Simulation summary

With rev-vdW-DF2, we obtain for MoZn$_7$ (space group Fm-3m, no. 225) (remark: not checked against measurements) a harmonic free energy of formation at 200 °C of 0.005 eV/atom, a harmonic free energy of formation at 300 °C of 0.008 eV/atom and a harmonic free energy of formation at 400 °C of 0.011 eV/atom. With r2SCAN+rVV10//rev-vdW-DF2, we obtain for TaH$_2$ (tantalum dihydride) (space group Fm-3m, no. 225) (remark: not checked against measurements) a harmonic free energy of formation at 200 °C (from solid Ta and H2 gas at 1 bar) of 0.116 eV/atom, a harmonic free energy of formation at 300 °C (from solid Ta and H2 gas at 1 bar) of 0.163 eV/atom and a harmonic free energy of formation at 400 °C (from solid Ta and H2 gas at 1 bar) of 0.210 eV/atom. Calculations on TiP (titanium(III) phosphide) (space group P6$_3$/mmc, no. 194) with optB88-vdW//rev-vdW-DF2 (remark: not checked against measurements) yield a harmonic free energy of formation at 200 °C (from solid Ti and black phosphorus) of -1.211 eV/atom, a harmonic free energy of formation at 300 °C (from solid Ti and black phosphorus) of -1.205 eV/atom and a harmonic free energy of formation at 400 °C (from solid Ti and black phosphorus) of -1.199 eV/atom. Calculations on D022 vanadium trialuminide with rev-vdW-DF2 (remark: not checked against measurements) yield a harmonic free energy of formation at 200 °C of -0.240 eV/atom, a harmonic free energy of formation at 300 °C of -0.232 eV/atom and a harmonic free energy of formation at 400 °C of -0.224 eV/atom. Calculations on WOF$_3$ (space group P2$_1$2$_1$2$_1$, no. 19) with r2SCAN+rVV10//rev-vdW-DF2 (remark: not checked against measurements; open d shells are described poorly without a U) yield a harmonic free energy of formation at 200 °C (from solid W and O2 gas at 1 bar and F2 gas at 1 bar) of -2.328 eV/atom, a harmonic free energy of formation at 300 °C (from solid W and O2 gas at 1 bar and F2 gas at 1 bar) of -2.263 eV/atom and a harmonic free energy of formation at 400 °C (from solid W and O2 gas at 1 bar and F2 gas at 1 bar) of -2.199 eV/atom. Calculations on CaF2-type nickel disilicide with optB88-vdW//rev-vdW-DF2 (remark: not checked against measurements) yield a harmonic free energy of formation at 200 °C of -0.249 eV/atom, a harmonic free energy of formation at 300 °C of -0.250 eV/atom and a harmonic free energy of formation at 400 °C of -0.251 eV/atom. With optB88-vdW//rev-vdW-DF2, we obtain for Sc$_3$P (space group Pnma, no. 62) (remark: not checked against measurements) a harmonic free energy of formation at 200 °C (from solid Sc and black phosphorus) of -0.840 eV/atom, a harmonic free energy of formation at 300 °C (from solid Sc and black phosphorus) of -0.838 eV/atom and a harmonic free energy of formation at 400 °C (from solid Sc and black phosphorus) of -0.836 eV/atom. Calculations on Pd6P (space group P21/c) with RPBE//rev-vdW-DF2 (remark: not checked against measurements; counts from a falsely ferromagnetic state of an element) yield a harmonic free energy of formation at 200 °C (from solid Pd and black phosphorus) of -0.331 eV/atom, a harmonic free energy of formation at 300 °C (from solid Pd and black phosphorus) of -0.333 eV/atom and a harmonic free energy of formation at 400 °C (from solid Pd and black phosphorus) of -0.335 eV/atom. Calculations on Mo$_4$P$_3$ (space group Pnma, no. 62) with RPBE//rev-vdW-DF2 (remark: not checked against measurements) yield a harmonic free energy of formation at 200 °C (from solid Mo and black phosphorus) of -0.542 eV/atom, a harmonic free energy of formation at 300 °C (from solid Mo and black phosphorus) of -0.539 eV/atom and a harmonic free energy of formation at 400 °C (from solid Mo and black phosphorus) of -0.537 eV/atom. Calculations on AlB2-type tantalum diboride (space group P6/mmm, no. 191) with rev-vdW-DF2 (remark: not checked against measurements) yield a harmonic free energy of formation at 200 °C of -0.656 eV/atom, a harmonic free energy of formation at 300 °C of -0.655 eV/atom and a harmonic free energy of formation at 400 °C of -0.655 eV/atom. With r2SCAN+rVV10//rev-vdW-DF2, we obtain for BN (boron nitride) (space group P-6m2, no. 187) (remark: not checked against measurements) a harmonic free energy of formation at 200 °C (from α-boron and N2 gas at 1 bar) of -1.154 eV/atom, a harmonic free energy of formation at 300 °C (from α-boron and N2 gas at 1 bar) of -1.108 eV/atom and a harmonic free energy of formation at 400 °C (from α-boron and N2 gas at 1 bar) of -1.062 eV/atom. Calculations on CrB-type HfAl with rev-vdW-DF2 (remark: not checked against measurements) yield a harmonic free energy of formation at 200 °C of -0.378 eV/atom, a harmonic free energy of formation at 300 °C of -0.373 eV/atom and a harmonic free energy of formation at 400 °C of -0.369 eV/atom. Calculations on Ta$_3$B$_4$ (space group Immm, no. 71) with optB88-vdW//rev-vdW-DF2 (remark: not checked against measurements) yield a harmonic free energy of formation at 200 °C of -0.711 eV/atom, a harmonic free energy of formation at 300 °C of -0.708 eV/atom and a harmonic free energy of formation at 400 °C of -0.705 eV/atom. Calculations on Nb$_3$Si$_2$ (space group P4/mbm, no. 127) with optB88-vdW//rev-vdW-DF2 (remark: not checked against measurements) yield a harmonic free energy of formation at 200 °C of -0.536 eV/atom, a harmonic free energy of formation at 300 °C of -0.531 eV/atom and a harmonic free energy of formation at 400 °C of -0.526 eV/atom. With r2SCAN+rVV10//rev-vdW-DF2, we obtain for skutterudite rhodium triphosphide (remark: not checked against measurements) a harmonic free energy of formation at 200 °C (from solid Rh and black phosphorus) of -0.636 eV/atom, a harmonic free energy of formation at 300 °C (from solid Rh and black phosphorus) of -0.629 eV/atom and a harmonic free energy of formation at 400 °C (from solid Rh and black phosphorus) of -0.623 eV/atom. Calculations on Pd$_2$N (space group Pnnm, no. 58) with optB88-vdW//rev-vdW-DF2 (remark: not checked against measurements; counts from a falsely ferromagnetic state of an element; has imaginary modes) yield a harmonic free energy of formation at 200 °C (from solid Pd and N2 gas at 1 bar) of 0.654 eV/atom, a harmonic free energy of formation at 300 °C (from solid Pd and N2 gas at 1 bar) of 0.672 eV/atom and a harmonic free energy of formation at 400 °C (from solid Pd and N2 gas at 1 bar) of 0.688 eV/atom. Calculations on HfBr$_4$ (hafnium(IV) bromide) (space group C2/c, no. 15) with r2SCAN+rVV10//rev-vdW-DF2 (remark: not checked against measurements; has imaginary modes) yield a harmonic free energy of formation at 200 °C (from solid Hf and Br2 gas at 1 bar) of -1.504 eV/atom, a harmonic free energy of formation at 300 °C (from solid Hf and Br2 gas at 1 bar) of -1.444 eV/atom and a harmonic free energy of formation at 400 °C (from solid Hf and Br2 gas at 1 bar) of -1.384 eV/atom. With rev-vdW-DF2, we obtain for VP$_4$ (vanadium tetraphosphide) (space group C2/c, no. 15) (remark: not checked against measurements) a harmonic free energy of formation at 200 °C (from solid V and black phosphorus) of -0.357 eV/atom, a harmonic free energy of formation at 300 °C (from solid V and black phosphorus) of -0.351 eV/atom and a harmonic free energy of formation at 400 °C (from solid V and black phosphorus) of -0.344 eV/atom. Calculations on Ti$_3$O (space group P-31c, no. 163) with RPBE//rev-vdW-DF2 (remark: not checked against measurements) yield a harmonic free energy of formation at 200 °C (from solid Ti and O2 gas at 1 bar) of -1.151 eV/atom, a harmonic free energy of formation at 300 °C (from solid Ti and O2 gas at 1 bar) of -1.123 eV/atom and a harmonic free energy of formation at 400 °C (from solid Ti and O2 gas at 1 bar) of -1.095 eV/atom. With RPBE//rev-vdW-DF2, we obtain for AlB$_2$ (aluminium diboride) (space group P6/mmm, no. 191) (remark: not checked against measurements) a harmonic free energy of formation at 200 °C of -0.042 eV/atom, a harmonic free energy of formation at 300 °C of -0.042 eV/atom and a harmonic free energy of formation at 400 °C of -0.042 eV/atom. With optB88-vdW//rev-vdW-DF2, we obtain for V$_8$N (space group P4$_2$/mnm, no. 136) (remark: not checked against measurements) a harmonic free energy of formation at 200 °C (from solid V and N2 gas at 1 bar) of -0.286 eV/atom, a harmonic free energy of formation at 300 °C (from solid V and N2 gas at 1 bar) of -0.270 eV/atom and a harmonic free energy of formation at 400 °C (from solid V and N2 gas at 1 bar) of -0.254 eV/atom. With RPBE//rev-vdW-DF2, we obtain for B20 PdAl (remark: not checked against measurements; counts from a falsely ferromagnetic state of an element) a harmonic free energy of formation at 200 °C of -0.869 eV/atom, a harmonic free energy of formation at 300 °C of -0.866 eV/atom and a harmonic free energy of formation at 400 °C of -0.863 eV/atom. With r2SCAN+rVV10//rev-vdW-DF2, we obtain for TaF5 (space group C2/m) (remark: not checked against measurements; has imaginary modes) a harmonic free energy of formation at 200 °C (from solid Ta and F2 gas at 1 bar) of -3.158 eV/atom, a harmonic free energy of formation at 300 °C (from solid Ta and F2 gas at 1 bar) of -3.094 eV/atom and a harmonic free energy of formation at 400 °C (from solid Ta and F2 gas at 1 bar) of -3.032 eV/atom. With rev-vdW-DF2, we obtain for Ta$_5$B$_6$ (space group Cmmm, no. 65) (remark: not checked against measurements) a harmonic free energy of formation at 200 °C of -0.780 eV/atom, a harmonic free energy of formation at 300 °C of -0.777 eV/atom and a harmonic free energy of formation at 400 °C of -0.774 eV/atom. With rev-vdW-DF2, we obtain for V$_5$Si$_3$ (pentavanadium trisilicide) (space group I4/mcm, no. 140) (remark: not checked against measurements) a harmonic free energy of formation at 200 °C of -0.530 eV/atom, a harmonic free energy of formation at 300 °C of -0.524 eV/atom and a harmonic free energy of formation at 400 °C of -0.518 eV/atom. Calculations on AlB2-type niobium diboride (space group P6/mmm, no. 191) with optB88-vdW//rev-vdW-DF2 (remark: not checked against measurements) yield a harmonic free energy of formation at 200 °C of -0.679 eV/atom, a harmonic free energy of formation at 300 °C of -0.677 eV/atom and a harmonic free energy of formation at 400 °C of -0.676 eV/atom. With optB88-vdW//rev-vdW-DF2, we obtain for W17O47 (space group P2/m) (remark: not checked against measurements; its phonons are doubtful; open d shells are described poorly without a U) a harmonic free energy of formation at 200 °C (from solid W and O2 gas at 1 bar) of -2.042 eV/atom, a harmonic free energy of formation at 300 °C (from solid W and O2 gas at 1 bar) of -1.976 eV/atom and a harmonic free energy of formation at 400 °C (from solid W and O2 gas at 1 bar) of -1.910 eV/atom. Calculations on WOF$_4$ (tungsten(VI) oxytetrafluoride) (space group I4, no. 79) with RPBE//rev-vdW-DF2 (remark: not checked against measurements; has imaginary modes) yield a harmonic free energy of formation at 200 °C (from solid W and O2 gas at 1 bar and F2 gas at 1 bar) of -2.193 eV/atom, a harmonic free energy of formation at 300 °C (from solid W and O2 gas at 1 bar and F2 gas at 1 bar) of -2.128 eV/atom and a harmonic free energy of formation at 400 °C (from solid W and O2 gas at 1 bar and F2 gas at 1 bar) of -2.065 eV/atom. With optB88-vdW//rev-vdW-DF2, we obtain for cementite-type tricobalt carbide (remark: not checked against measurements) a harmonic free energy of formation at 200 °C of 0.108 eV/atom, a harmonic free energy of formation at 300 °C of 0.105 eV/atom and a harmonic free energy of formation at 400 °C of 0.102 eV/atom. With optB88-vdW//rev-vdW-DF2, we obtain for Rh2Zn11 (space group I-43m) (remark: not checked against measurements) a harmonic free energy of formation at 200 °C of -0.222 eV/atom, a harmonic free energy of formation at 300 °C of -0.220 eV/atom and a harmonic free energy of formation at 400 °C of -0.217 eV/atom. Calculations on Ta$_3$Si (space group P4$_2$/n, no. 86) with RPBE//rev-vdW-DF2 (remark: not checked against measurements) yield a harmonic free energy of formation at 200 °C of -0.420 eV/atom, a harmonic free energy of formation at 300 °C of -0.416 eV/atom and a harmonic free energy of formation at 400 °C of -0.412 eV/atom. With optB88-vdW//rev-vdW-DF2, we obtain for corundum divanadium trioxide (space group R-3c, no. 167) (remark: not checked against measurements; open d shells are described poorly without a U) a harmonic free energy of formation at 200 °C (from solid V and O2 gas at 1 bar) of -2.240 eV/atom, a harmonic free energy of formation at 300 °C (from solid V and O2 gas at 1 bar) of -2.181 eV/atom and a harmonic free energy of formation at 400 °C (from solid V and O2 gas at 1 bar) of -2.122 eV/atom.